DFT results

When Ga5InZn (P4/mmm) is calculated with r2SCAN, the formation energy is 0.13 eV atom⁻¹. We ran r2SCAN on Tm2PrNa3S6 (C2/m) and found that its formation energy is -2.12 eV atom⁻¹. We ran r²SCAN+rVV10 on C16H11N5S2 (P-1) and found that its formation energy is 0.08 eV atom⁻¹. We ran r²SCAN+rVV10 on InY3S (Pnma) and found that its formation energy is -1.24 eV atom⁻¹. When CaSbAsO6 (P-31c) is calculated with r2SCAN, the formation energy is -1.99 eV atom⁻¹. When PdIBr (P21/c) is calculated with r²SCAN+rVV10, the formation energy is -0.34 eV atom⁻¹. When RuK3O3 (Cmcm) is calculated with r2SCAN, the formation energy is -1.36 eV atom⁻¹. We ran r2SCAN on CaMg4Cu2 (Cmmm) and found that its formation energy is -0.04 eV atom⁻¹. We ran r²SCAN+U on Co3TeO8 (P63mc) and found that its formation energy is -1.05 eV atom⁻¹. We ran r²SCAN+rVV10 on Na4PoS (I41/amd) and found that its formation energy is -1.07 eV atom⁻¹. We ran r2SCAN on NbZrB4 (Immm) and found that its formation energy is -0.91 eV atom⁻¹. When Ir2CaSi (I41/amd) is calculated with r2SCAN, the formation energy is -0.83 eV atom⁻¹. We ran r2SCAN on Mn2Zr3 (C2/c) and found that its formation energy is 0.00 eV atom⁻¹. When PtNiCo4 (Pmmm) is calculated with r2SCAN, the formation energy is 0.00 eV atom⁻¹. When YAu4Sn (P6/mmm) is calculated with r2SCAN, the formation energy is -0.47 eV atom⁻¹. We ran r2SCAN on BaCaBe2B2O6F2 (P-3c1) and found that its formation energy is -3.24 eV atom⁻¹.